Relaxed structures from a DFT study of Be on Sn's site in Zn2SnO4 (P4122)

They can include metastable forms and reference structures, such as a clean host or a free molecule. Learned potentials proposed many of the starting structures, and made any amorphous part.

A periodic cell (BeO160Sn39Zn80, charge -2), relaxed in r2SCAN with forces of up to 0.15 eV/Å left:
280
Lattice="6.133 12.266 -8.6148 6.133 12.266 8.6148 12.266 -6.133 -8.6148" pbc="T T T"
Zn 17.034 6.132 -15.078
O 18.323 7.695 -15.071
O 16.811 3.192 -13.002
O 16.83 6.062 -12.966
O 16.801 9.339 -12.995
Sn 15.33 4.693 -12.923
O 13.829 6.068 -12.872
O 19.969 9.318 -12.851
Zn 18.393 10.892 -12.92
O 13.829 9.332 -12.832
Zn 16.842 7.692 -11.854
O 15.187 4.559 -10.852
Zn 13.642 -0.031 -10.751
Sn 13.695 3.06 -10.771
O 12.323 4.563 -10.826
Zn 13.642 6.13 -10.769
Sn 13.682 9.198 -10.762
Sn 19.83 9.188 -10.785
O 12.304 10.693 -10.807
O 15.179 10.683 -10.846
O 18.455 10.693 -10.821
Zn 19.778 12.258 -10.774
O 12.324 1.562 -10.715
O 15.197 1.595 -10.68
O 12.319 7.688 -10.715
O 15.188 7.713 -10.686
O 18.454 7.692 -10.712
O 18.46 13.83 -10.717
O 21.327 13.839 -10.685
Zn 10.704 4.57 -9.701
Zn 16.837 4.581 -9.696
Zn 16.832 10.714 -9.697
Zn 10.683 10.76 -9.648
O 13.684 -3.125 -8.66
O 13.828 0.095 -8.655
O 13.843 2.946 -8.698
O 13.832 6.195 -8.667
O 7.706 9.033 -8.696
O 13.841 9.061 -8.693
O 13.752 12.348 -8.668
O 19.954 12.326 -8.673
Zn 12.037 13.664 -8.723
O 19.972 15.189 -8.698
O 10.703 0.052 -8.563
Zn 12.264 1.375 -8.613
Sn 15.335 1.449 -8.609
O 10.701 6.18 -8.565
O 16.832 6.196 -8.56
Zn 12.263 7.511 -8.612
Zn 18.404 7.508 -8.609
Sn 9.2 7.554 -8.621
Sn 15.333 7.569 -8.617
O 16.795 12.325 -8.56
Zn 18.371 13.64 -8.625
Sn 15.277 13.695 -8.6
Sn 21.46 13.698 -8.616
Zn 12.451 -4.721 -8.539
O 10.685 2.923 -8.533
O 10.689 9.044 -8.527
O 16.82 9.063 -8.531
O 7.835 12.323 -8.545
O 10.551 12.314 -8.497
O 16.816 15.176 -8.531
Be 9.172 13.013 -8.142
Zn 13.798 -1.574 -7.565
Zn 7.686 4.565 -7.546
Zn 13.829 4.58 -7.532
Zn 7.676 10.679 -7.535
Zn 13.809 10.729 -7.546
Zn 19.951 10.702 -7.541
Zn 19.953 16.835 -7.542
O 9.311 13.745 -6.678
Sn 10.742 15.291 -6.593
O 9.339 -4.563 -6.536
Sn 10.835 -3.063 -6.457
Zn 10.878 -0.003 -6.457
O 9.334 1.573 -6.548
O 12.204 1.565 -6.507
O 15.474 1.593 -6.535
Sn 10.831 3.06 -6.461
Zn 10.885 6.122 -6.461
Zn 17.033 6.138 -6.45
O 6.068 7.688 -6.517
O 9.34 7.68 -6.548
O 12.207 7.684 -6.509
O 15.472 7.706 -6.548
O 18.348 7.704 -6.511
Sn 4.692 9.188 -6.457
Sn 10.827 9.183 -6.457
Sn 16.967 9.197 -6.455
Zn 10.936 12.268 -6.457
Zn 17.019 12.257 -6.455
O 12.186 13.829 -6.513
O 15.457 13.831 -6.534
O 18.332 13.828 -6.52
O 21.594 13.839 -6.548
Sn 16.95 15.322 -6.466
Zn 17.01 18.385 -6.462
O 9.322 -1.579 -6.367
O 12.185 -1.547 -6.371
O 9.338 4.545 -6.382
O 12.207 4.561 -6.406
O 15.473 4.557 -6.367
O 9.324 10.63 -6.356
O 6.068 10.678 -6.39
O 12.212 10.67 -6.392
O 15.462 10.681 -6.378
O 18.336 10.697 -6.41
O 12.172 16.811 -6.385
O 15.457 16.813 -6.379
O 18.332 16.822 -6.412
O 21.598 16.811 -6.376
Zn 7.754 13.804 -5.451
Zn 13.829 1.545 -5.387
Zn 7.681 1.551 -5.38
Zn 7.693 7.684 -5.393
Zn 13.831 7.684 -5.386
Zn 13.778 13.81 -5.4
Zn 19.947 13.808 -5.383
Zn 19.963 19.952 -5.393
O 10.646 15.428 -4.46
O 4.569 3.213 -4.398
O 10.692 3.2 -4.39
O 16.83 3.208 -4.376
O 4.559 6.073 -4.374
O 10.704 6.062 -4.36
O 16.831 6.08 -4.355
O 10.692 9.312 -4.379
O 16.813 9.318 -4.39
O 10.71 12.181 -4.35
O 16.845 12.188 -4.359
O 16.819 15.463 -4.393
O 10.692 18.322 -4.356
O 16.826 18.328 -4.359
Zn 6.121 -1.374 -4.3
Sn 9.188 -1.434 -4.303
O 7.69 -0.067 -4.255
O 10.686 -0.057 -4.345
Sn 9.198 4.694 -4.309
Zn 12.27 4.749 -4.303
Sn 15.342 4.7 -4.296
Zn 6.127 4.755 -4.311
O 7.705 6.072 -4.264
O 13.834 6.066 -4.25
Sn 9.204 10.818 -4.306
Sn 15.34 10.822 -4.301
Zn 18.42 10.832 -4.269
Zn 6.137 10.888 -4.308
Zn 12.273 10.862 -4.302
O 7.711 12.2 -4.255
O 19.966 12.209 -4.255
Sn 9.195 16.94 -4.333
Zn 12.246 16.965 -4.347
Sn 15.322 16.953 -4.312
Zn 18.395 17.015 -4.311
O 13.821 18.322 -4.255
O 13.835 -0.066 -4.247
O 7.724 3.197 -4.228
O 13.851 3.202 -4.22
O 7.709 9.323 -4.216
O 13.847 9.325 -4.216
O 19.971 9.351 -4.204
O 13.834 12.193 -4.249
O 13.845 15.451 -4.223
O 19.97 15.469 -4.227
Zn 10.706 13.829 -3.261
Zn 4.505 1.552 -3.185
Zn 10.693 1.555 -3.214
Zn 4.568 7.67 -3.225
Zn 10.716 7.672 -3.22
Zn 16.916 7.687 -3.187
Zn 16.846 13.808 -3.237
Zn 10.708 19.941 -3.237
Zn 16.835 19.956 -3.235
O 2.904 1.537 -2.155
O 6.199 1.555 -2.153
Sn 13.706 3.064 -2.152
O 15.211 4.549 -2.226
O 2.954 4.601 -2.23
O 6.213 4.585 -2.241
O 9.071 4.552 -2.245
O 12.332 4.564 -2.199
Zn 7.514 6.131 -2.154
O 6.193 10.698 -2.206
O 9.064 10.675 -2.232
O 12.334 10.681 -2.197
O 15.206 10.68 -2.232
O 18.493 10.67 -2.219
Zn 7.513 12.265 -2.161
Zn 13.64 12.254 -2.156
Sn 13.695 15.32 -2.16
O 9.057 16.808 -2.249
O 12.313 16.813 -2.225
O 15.189 16.81 -2.239
Zn 13.625 18.389 -2.169
Sn 13.701 21.466 -2.154
Zn 7.493 -0.005 -2.145
O 9.052 1.568 -2.064
Sn 7.557 3.065 -2.15
Zn 13.666 6.128 -2.147
O 6.191 7.697 -2.099
O 9.062 7.702 -2.067
O 12.338 7.686 -2.096
O 15.211 7.697 -2.068
O 18.49 7.668 -2.059
Sn 7.564 9.193 -2.15
Sn 13.719 9.186 -2.144
O 9.063 13.836 -2.071
O 12.318 13.823 -2.106
O 15.195 13.836 -2.073
O 12.322 19.964 -2.1
O 15.188 19.958 -2.075
Sn 1.54 3.016 -2.043
Zn 4.593 4.569 -1.066
Zn 10.701 4.555 -1.073
Zn 16.883 4.605 -1.065
Zn 10.713 10.699 -1.073
Zn 16.904 10.681 -1.084
Zn 10.699 16.838 -1.089
O 7.744 2.958 -0.099
O 13.842 9.039 -0.078
O 7.714 9.054 -0.081
O 7.699 12.319 -0.058
O 13.829 12.317 -0.057
O 7.709 15.191 -0.095
O 13.845 15.183 -0.089
O 13.83 18.443 -0.065
O 4.737 3.024 0.042
O 7.698 6.186 -0.047
O 13.863 6.187 -0.05
Zn 6.136 7.509 0.006
Zn 12.286 7.495 0.007
Sn 9.201 7.551 0.003
Sn 15.377 7.561 -0.001
Zn 12.264 13.638 -0.002
Sn 9.198 13.695 0.001
Sn 15.336 13.684 -0.005
O 10.694 18.455 0.046
Zn 12.265 19.772 -0.001
O 4.571 6.224 0.053
O 10.709 6.183 0.052
O 16.893 6.21 0.076
O 10.688 9.046 0.082
O 4.555 9.081 0.094
O 16.782 9.088 0.108
O 10.698 12.319 0.053
O 10.686 15.192 0.082
O 10.684 21.328 0.086
Zn 7.63 4.555 1.087
Zn 7.687 10.706 1.081
Zn 13.825 10.691 1.068
Zn 4.75 6.108 2.143
O 6.072 7.694 2.107
O 9.34 7.697 2.072
O 12.203 7.684 2.103
O 9.335 13.842 2.067
O 12.207 13.83 2.09
O 3.174 4.566 2.221
Sn 4.711 9.202 2.167
Sn 10.835 9.191 2.152
O 6.075 10.703 2.214
O 9.339 10.669 2.228
O 12.208 10.689 2.199
Zn 10.886 12.261 2.158
Sn 10.826 15.329 2.16
O 9.334 16.822 2.231
O 12.207 16.828 2.196
Zn 10.874 18.386 2.154
Zn 7.688 7.679 3.234
Zn 7.699 13.837 3.284
O 10.686 9.326 4.218
O 10.704 12.194 4.236
Sn 9.193 10.832 4.304
O 7.698 12.184 4.331
Sn 9.19 16.95 4.321
O 7.712 9.321 4.392
Zn 6.142 10.925 4.354
O 6.242 10.732 6.441
O 9.082 10.651 6.37
Zn 7.682 12.315 6.592

A periodic cell (BeO160Sn39Zn80), relaxed in r2SCAN:
280
Lattice="6.133 12.266 -8.6148 6.133 12.266 8.6148 12.266 -6.133 -8.6148" pbc="T T T"
Zn 17.05 6.147 -15.072
O 18.375 7.702 -15.128
O 16.831 3.215 -13.003
O 16.84 6.083 -12.968
O 16.811 9.339 -12.992
Sn 15.339 4.709 -12.918
O 13.839 6.086 -12.865
Zn 18.406 10.892 -12.918
O 13.819 9.358 -12.812
O 19.951 9.363 -12.812
Zn 16.832 7.694 -11.823
Zn 13.653 0 -10.767
Sn 13.706 3.07 -10.763
O 12.333 4.575 -10.82
O 15.196 4.564 -10.846
Zn 13.647 6.148 -10.765
Sn 19.825 9.213 -10.753
O 12.27 10.735 -10.75
O 15.165 10.709 -10.833
O 18.448 10.714 -10.805
Zn 19.778 12.274 -10.764
O 12.333 1.567 -10.715
O 15.202 1.584 -10.681
O 12.312 7.714 -10.702
O 15.176 7.735 -10.672
O 18.449 7.708 -10.696
Sn 13.669 9.227 -10.741
O 18.463 13.845 -10.71
O 21.334 13.851 -10.682
Zn 10.706 4.582 -9.701
Zn 16.836 4.569 -9.673
Zn 10.593 10.737 -9.701
Zn 16.831 10.712 -9.689
O 13.84 0.031 -8.664
O 13.85 2.92 -8.693
O 13.828 6.203 -8.662
O 7.702 9.036 -8.709
O 13.83 9.082 -8.675
O 8.173 12.119 -8.686
O 19.966 12.338 -8.66
O 13.766 12.38 -8.651
O 19.983 15.204 -8.694
Zn 12.449 -4.656 -8.553
O 10.706 0.064 -8.56
Zn 12.282 1.363 -8.611
Sn 15.337 1.414 -8.611
O 10.707 6.206 -8.564
O 16.825 6.198 -8.556
Zn 12.263 7.527 -8.609
Zn 18.394 7.515 -8.605
Sn 9.197 7.563 -8.621
Sn 15.328 7.578 -8.606
O 16.818 12.326 -8.555
O 9.662 12.417 -8.645
Zn 18.398 13.646 -8.615
Sn 15.332 13.703 -8.615
Sn 21.47 13.71 -8.613
Zn 12.299 13.849 -8.588
O 10.694 2.935 -8.537
O 10.649 9.111 -8.527
O 16.814 9.07 -8.524
O 16.823 15.196 -8.533
Zn 13.841 -1.649 -7.573
Zn 7.692 4.57 -7.549
Zn 13.834 4.574 -7.54
Zn 7.716 10.607 -7.472
Zn 13.777 10.749 -7.52
Zn 19.956 10.718 -7.532
Zn 19.971 16.852 -7.531
O 12.144 13.793 -6.58
O 9.363 -4.552 -6.546
Zn 10.899 -0.002 -6.462
O 9.347 1.579 -6.548
O 12.212 1.569 -6.513
O 15.477 1.578 -6.543
Sn 10.841 3.072 -6.468
Zn 10.899 6.146 -6.46
Zn 17.028 6.134 -6.459
O 6.083 7.709 -6.513
O 9.342 7.715 -6.549
O 12.21 7.731 -6.518
O 15.471 7.714 -6.537
O 18.339 7.707 -6.509
Sn 4.705 9.206 -6.46
Sn 10.825 9.217 -6.451
Sn 16.961 9.205 -6.453
O 12.095 10.807 -6.48
Zn 17.021 12.271 -6.454
O 18.336 13.837 -6.515
O 15.456 13.853 -6.548
O 21.609 13.854 -6.543
Sn 10.709 15.28 -6.493
Sn 16.965 15.339 -6.465
O 12.148 16.762 -6.456
Zn 17.033 18.405 -6.456
Sn 10.847 -3.064 -6.446
O 9.342 -1.578 -6.364
O 12.223 -1.572 -6.417
O 6.082 4.575 -6.412
O 9.345 4.559 -6.384
O 12.213 4.577 -6.41
O 15.481 4.556 -6.374
O 6.09 10.702 -6.407
O 15.453 10.692 -6.378
O 18.334 10.705 -6.404
Zn 10.633 12.343 -6.439
O 15.47 16.827 -6.382
O 18.347 16.836 -6.408
O 21.623 16.838 -6.375
O 9.315 10.662 -6.312
O 9.34 13.837 -6.348
Zn 7.7 1.551 -5.397
Zn 13.834 1.555 -5.388
Zn 7.699 7.687 -5.38
Zn 13.83 7.697 -5.379
Zn 13.77 13.819 -5.426
Zn 19.958 13.827 -5.387
Zn 19.979 19.974 -5.376
Zn 7.714 13.817 -5.341
O 10.7 -0.062 -4.357
O 4.571 3.217 -4.396
O 10.698 3.208 -4.396
O 16.838 3.215 -4.383
O 4.576 6.084 -4.367
O 10.714 6.078 -4.363
O 16.85 6.082 -4.353
O 10.708 9.335 -4.377
O 16.828 9.337 -4.381
O 16.844 12.205 -4.357
O 10.701 15.501 -4.378
O 16.826 15.477 -4.396
O 10.699 18.341 -4.367
O 16.83 18.337 -4.36
Zn 6.122 -1.365 -4.295
Sn 9.193 -1.428 -4.294
Sn 9.213 4.705 -4.317
Sn 15.347 4.706 -4.304
Zn 6.135 4.76 -4.31
Zn 12.279 4.756 -4.306
O 7.707 6.07 -4.251
O 13.845 6.079 -4.251
Sn 15.337 10.841 -4.308
Zn 6.135 10.886 -4.285
Zn 12.261 10.916 -4.33
Zn 18.41 10.877 -4.297
O 10.698 12.187 -4.296
O 13.83 12.212 -4.271
O 19.967 12.212 -4.257
Sn 9.198 16.965 -4.298
Zn 12.247 16.977 -4.342
Sn 15.326 16.961 -4.313
Zn 18.403 17.025 -4.305
O 13.813 18.319 -4.276
O 7.689 -0.052 -4.235
O 13.834 -0.049 -4.243
O 7.723 3.202 -4.234
O 13.858 3.211 -4.221
O 7.717 9.323 -4.201
O 19.985 9.346 -4.22
O 13.835 9.355 -4.231
Sn 9.205 10.821 -4.243
O 7.689 12.183 -4.204
O 13.841 15.456 -4.241
O 19.985 15.478 -4.222
Zn 4.567 1.567 -3.23
Zn 10.721 1.564 -3.237
Zn 4.582 7.695 -3.23
Zn 10.731 7.689 -3.221
Zn 16.909 7.687 -3.205
Zn 10.697 13.847 -3.24
Zn 16.849 13.831 -3.237
Zn 10.708 19.956 -3.242
Zn 16.841 19.961 -3.241
Sn 7.586 3.068 -2.174
O 2.946 4.59 -2.242
O 6.204 4.558 -2.205
O 9.077 4.555 -2.247
O 12.345 4.578 -2.204
O 15.222 4.563 -2.231
Sn 13.719 9.201 -2.151
O 6.189 10.688 -2.181
O 9.063 10.668 -2.188
O 12.345 10.696 -2.199
O 15.206 10.697 -2.24
O 18.485 10.678 -2.187
Zn 13.641 12.27 -2.159
Sn 13.696 15.329 -2.166
O 9.055 16.837 -2.223
O 12.327 16.832 -2.211
O 15.193 16.819 -2.246
Zn 13.631 18.394 -2.169
Sn 13.691 21.463 -2.171
Zn 7.493 0.011 -2.129
O 6.183 1.572 -2.058
O 9.066 1.577 -2.07
Sn 13.713 3.074 -2.15
Zn 7.521 6.128 -2.149
Zn 13.681 6.136 -2.15
O 6.196 7.686 -2.091
O 9.073 7.703 -2.065
O 12.355 7.693 -2.092
O 15.238 7.722 -2.076
Sn 7.564 9.189 -2.132
Sn 19.886 9.197 -2.136
Zn 7.498 12.266 -2.13
O 12.324 13.832 -2.103
O 15.198 13.845 -2.077
O 9.051 13.856 -2.063
O 12.321 19.968 -2.109
O 15.191 19.977 -2.08
O 2.996 1.656 -2.04
O 18.531 7.667 -2.041
Zn 4.586 4.539 -1.069
Zn 10.721 4.578 -1.08
Zn 16.881 4.604 -1.071
Zn 10.735 10.706 -1.064
Zn 16.855 10.716 -1.077
Zn 10.707 16.848 -1.085
Be 3.231 1.859 -0.409
O 1.775 2.801 -0.09
O 7.733 2.963 -0.094
O 13.903 6.199 -0.053
O 7.72 9.045 -0.067
O 13.892 9.053 -0.083
O 13.842 12.327 -0.055
O 7.709 15.201 -0.07
O 13.849 15.193 -0.092
O 13.837 18.452 -0.064
O 4.493 2.809 0.018
O 4.573 6.17 0.05
O 7.717 6.191 -0.048
Zn 6.139 7.494 0.008
Zn 12.312 7.498 0.01
Sn 9.222 7.561 0.001
Sn 15.414 7.572 -0.013
O 7.698 12.332 -0.043
Zn 12.272 13.644 -0.006
Sn 9.203 13.705 -0.001
Sn 15.34 13.704 -0.006
Zn 12.271 19.772 -0.004
O 10.729 6.192 0.056
O 16.97 6.237 0.055
O 4.56 9.048 0.09
O 10.715 9.051 0.082
O 16.878 9.081 0.095
O 10.705 12.331 0.055
O 10.692 15.2 0.082
O 10.703 18.467 0.054
O 10.695 21.342 0.084
Zn 7.671 4.592 1.098
Zn 7.685 10.703 1.067
Zn 13.839 10.705 1.068
O 6.072 7.68 2.101
O 9.359 7.709 2.072
O 12.233 7.699 2.103
Sn 10.858 9.2 2.145
Zn 10.903 12.273 2.148
O 9.348 13.849 2.07
O 12.215 13.839 2.095
Sn 10.84 15.341 2.149
O 3.18 4.574 2.238
Zn 4.748 6.106 2.151
Sn 4.71 9.194 2.16
O 6.08 10.7 2.213
O 9.351 10.682 2.209
O 12.222 10.705 2.204
O 9.343 16.829 2.235
Zn 10.897 18.407 2.152
Zn 7.697 7.679 3.218
Zn 7.7 13.836 3.225
O 10.699 9.341 4.214
O 10.7 12.207 4.248
Sn 9.195 10.825 4.263
Zn 6.146 10.912 4.333
Sn 9.207 16.975 4.304
O 7.703 9.333 4.37
O 7.72 12.221 4.357
O 9.059 10.662 6.315
O 6.252 10.751 6.44
Zn 7.671 12.31 6.477

A periodic cell (BeO160Sn39Zn80, charge -1, atomic moments summing to 0.9 μB), relaxed in r2SCAN:
280
Lattice="6.133 12.266 -8.6148 6.133 12.266 8.6148 12.266 -6.133 -8.6148" pbc="T T T"
Zn 17.031 6.134 -15.071
O 18.332 7.698 -15.087
O 16.813 3.197 -13.001
O 16.831 6.066 -12.968
O 16.808 9.338 -12.995
Sn 15.33 4.695 -12.922
O 13.83 6.071 -12.87
O 19.967 9.317 -12.851
Zn 18.393 10.892 -12.919
O 13.833 9.335 -12.831
Zn 16.841 7.691 -11.848
O 15.189 4.558 -10.851
Zn 13.642 -0.015 -10.756
Sn 13.697 3.063 -10.768
O 12.323 4.565 -10.825
Zn 13.644 6.132 -10.767
Sn 13.685 9.201 -10.76
Sn 19.83 9.189 -10.783
O 12.305 10.697 -10.805
O 15.18 10.688 -10.845
O 18.454 10.694 -10.821
Zn 19.776 12.26 -10.772
Sn 13.779 -3.087 -10.677
O 12.324 1.565 -10.715
O 15.195 1.588 -10.68
O 12.322 7.691 -10.711
O 15.189 7.715 -10.682
O 18.454 7.692 -10.711
O 18.457 13.831 -10.715
O 21.325 13.838 -10.682
Zn 10.702 4.571 -9.701
Zn 16.838 4.581 -9.694
Zn 16.833 10.713 -9.695
Zn 10.692 10.753 -9.642
O 13.729 -3.155 -8.665
O 13.829 0.083 -8.661
O 13.844 2.941 -8.695
O 13.834 6.196 -8.664
O 7.707 9.039 -8.695
O 13.843 9.065 -8.691
O 19.953 12.326 -8.669
O 13.744 12.353 -8.666
Zn 12.055 13.671 -8.704
O 19.971 15.19 -8.697
O 10.7 0.059 -8.559
Zn 12.265 1.377 -8.612
Sn 15.333 1.446 -8.607
O 10.702 6.182 -8.563
O 16.834 6.196 -8.556
Zn 12.265 7.509 -8.61
Zn 18.403 7.51 -8.609
Sn 9.202 7.554 -8.618
Sn 15.334 7.572 -8.613
O 7.832 12.327 -8.557
O 16.791 12.327 -8.559
Zn 18.372 13.641 -8.622
Sn 15.273 13.699 -8.598
Sn 21.459 13.697 -8.612
Zn 12.434 -4.731 -8.538
O 10.686 2.927 -8.53
O 10.688 9.049 -8.526
O 16.823 9.064 -8.526
O 10.545 12.326 -8.504
O 16.808 15.179 -8.533
Be 9.167 13.005 -8.122
Zn 13.798 -1.572 -7.56
Zn 7.686 4.567 -7.544
Zn 13.832 4.58 -7.529
Zn 7.674 10.676 -7.531
Zn 13.812 10.73 -7.543
Zn 19.951 10.702 -7.543
Zn 19.953 16.836 -7.54
O 9.304 13.74 -6.675
Sn 10.742 15.29 -6.591
O 9.344 -4.56 -6.539
Sn 10.836 -3.061 -6.453
Zn 10.881 0.002 -6.455
O 9.336 1.576 -6.547
O 12.205 1.567 -6.508
O 15.475 1.588 -6.534
Sn 10.833 3.064 -6.459
Zn 10.888 6.124 -6.46
Zn 17.032 6.137 -6.451
O 6.069 7.691 -6.516
O 9.34 7.685 -6.545
O 12.209 7.689 -6.508
O 15.476 7.706 -6.542
O 18.35 7.701 -6.505
Sn 4.693 9.19 -6.455
Sn 10.828 9.186 -6.455
Sn 16.97 9.197 -6.453
Zn 10.928 12.267 -6.451
Zn 17.016 12.26 -6.457
O 12.182 13.828 -6.526
O 15.456 13.834 -6.533
O 18.33 13.829 -6.517
O 21.596 13.84 -6.545
Sn 16.95 15.325 -6.465
Zn 17.014 18.39 -6.46
O 9.327 -1.58 -6.37
O 12.192 -1.549 -6.384
O 9.337 4.549 -6.379
O 12.21 4.564 -6.403
O 15.48 4.559 -6.363
O 9.326 10.64 -6.358
O 6.067 10.684 -6.393
O 12.207 10.681 -6.397
O 15.466 10.681 -6.374
O 18.339 10.699 -6.402
O 12.167 16.808 -6.397
O 15.457 16.816 -6.381
O 18.332 16.825 -6.411
O 21.602 16.819 -6.378
Zn 13.828 1.549 -5.385
Zn 7.687 1.552 -5.384
Zn 7.692 7.684 -5.391
Zn 13.832 7.685 -5.384
Zn 7.747 13.801 -5.438
Zn 13.778 13.817 -5.401
Zn 19.946 13.813 -5.383
Zn 19.964 19.953 -5.39
O 10.643 15.427 -4.466
O 4.56 3.207 -4.396
O 10.692 3.202 -4.388
O 16.839 3.21 -4.371
O 4.562 6.074 -4.37
O 10.706 6.064 -4.358
O 10.695 9.319 -4.379
O 16.821 9.323 -4.384
O 10.708 12.186 -4.359
O 16.847 12.193 -4.356
O 16.818 15.469 -4.393
O 10.689 18.32 -4.361
O 16.825 18.332 -4.359
Zn 6.126 -1.377 -4.3
Sn 9.192 -1.435 -4.303
O 7.692 -0.065 -4.252
O 10.688 -0.057 -4.349
O 13.834 -0.067 -4.25
Sn 9.199 4.694 -4.307
Sn 15.346 4.701 -4.293
Zn 6.132 4.756 -4.311
Zn 12.273 4.751 -4.302
O 7.706 6.073 -4.261
O 16.844 6.077 -4.347
Sn 9.202 10.819 -4.305
Sn 15.341 10.828 -4.301
Zn 6.137 10.888 -4.304
Zn 12.274 10.867 -4.3
Zn 18.415 10.852 -4.279
O 7.709 12.2 -4.254
O 13.834 12.198 -4.252
Sn 9.193 16.938 -4.331
Zn 12.245 16.966 -4.349
Sn 15.319 16.958 -4.312
Zn 18.395 17.019 -4.31
O 13.815 18.325 -4.256
O 7.719 3.197 -4.226
O 13.856 3.203 -4.218
O 13.84 6.069 -4.247
O 7.709 9.325 -4.217
O 13.851 9.329 -4.216
O 19.976 9.341 -4.19
O 19.967 12.206 -4.249
O 13.841 15.455 -4.224
O 19.972 15.469 -4.225
Zn 10.705 13.83 -3.258
Zn 4.532 1.552 -3.206
Zn 10.693 1.557 -3.216
Zn 4.572 7.678 -3.224
Zn 10.718 7.676 -3.219
Zn 16.907 7.685 -3.196
Zn 16.844 13.819 -3.237
Zn 10.704 19.936 -3.234
Zn 16.84 19.954 -3.231
O 9.057 16.81 -2.251
O 2.903 1.531 -2.154
Sn 7.557 3.071 -2.151
Sn 13.703 3.064 -2.15
O 15.213 4.55 -2.223
O 2.952 4.578 -2.228
O 6.209 4.586 -2.239
O 9.071 4.553 -2.241
O 12.335 4.567 -2.199
Zn 7.516 6.134 -2.153
Sn 7.566 9.196 -2.15
O 6.193 10.699 -2.205
O 9.065 10.68 -2.232
O 12.336 10.685 -2.198
O 15.205 10.684 -2.229
O 18.482 10.677 -2.207
Zn 7.513 12.265 -2.159
Zn 13.641 12.261 -2.156
Sn 13.693 15.323 -2.159
O 12.311 16.817 -2.228
O 15.186 16.814 -2.24
Zn 13.625 18.388 -2.167
Sn 13.705 21.463 -2.15
Zn 7.494 -0.003 -2.145
O 6.185 1.561 -2.14
O 9.046 1.57 -2.065
Zn 13.665 6.13 -2.146
O 6.193 7.699 -2.097
O 9.065 7.705 -2.065
O 12.341 7.689 -2.093
O 15.223 7.705 -2.069
O 18.508 7.665 -2.052
Sn 13.72 9.189 -2.144
O 9.062 13.837 -2.071
O 12.315 13.825 -2.106
O 15.194 13.839 -2.073
O 12.321 19.97 -2.101
O 15.191 19.965 -2.073
Zn 4.604 4.573 -1.061
Zn 10.704 4.561 -1.073
Zn 16.875 4.596 -1.061
Zn 10.713 10.702 -1.075
Zn 16.877 10.697 -1.07
Zn 10.698 16.84 -1.089
O 7.722 2.95 -0.098
O 13.858 9.044 -0.077
O 7.714 9.057 -0.079
O 7.7 12.321 -0.055
O 13.829 12.322 -0.056
O 7.709 15.191 -0.093
O 13.841 15.188 -0.089
O 13.829 18.447 -0.064
O 4.698 3.006 0.031
O 7.7 6.19 -0.046
O 13.87 6.19 -0.05
Zn 6.135 7.511 0.006
Zn 12.288 7.498 0.008
Sn 9.203 7.555 0.005
Sn 15.382 7.564 -0.003
Zn 12.263 13.641 -0.003
Sn 9.199 13.698 0.001
Sn 15.332 13.694 -0.004
O 10.694 18.455 0.048
Zn 12.264 19.771 0.001
O 4.57 6.219 0.055
O 10.711 6.187 0.054
O 16.908 6.217 0.067
O 4.556 9.078 0.095
O 10.692 9.052 0.085
O 16.818 9.077 0.103
O 10.698 12.321 0.055
O 10.685 15.194 0.083
O 10.685 21.328 0.087
Zn 7.637 4.561 1.085
Zn 7.688 10.706 1.078
Zn 13.823 10.698 1.069
Zn 4.751 6.112 2.145
O 6.073 7.696 2.108
O 9.341 7.705 2.075
O 12.207 7.69 2.103
O 9.334 13.841 2.071
O 12.207 13.83 2.094
O 3.168 4.554 2.216
Sn 4.71 9.201 2.168
Sn 10.836 9.194 2.154
O 6.082 10.705 2.225
O 9.337 10.678 2.237
O 12.207 10.694 2.204
Zn 10.888 12.264 2.155
Sn 10.827 15.328 2.157
O 9.332 16.819 2.237
O 12.204 16.828 2.201
Zn 10.878 18.389 2.153
Zn 7.689 7.679 3.233
Zn 7.697 13.834 3.27
O 10.687 9.331 4.223
O 10.704 12.201 4.245
Sn 9.2 10.832 4.309
Zn 6.148 10.913 4.345
Sn 9.196 16.956 4.318
O 7.712 9.332 4.395
O 7.71 12.204 4.376
O 6.252 10.745 6.45
O 9.078 10.669 6.379
Zn 7.663 12.29 6.592
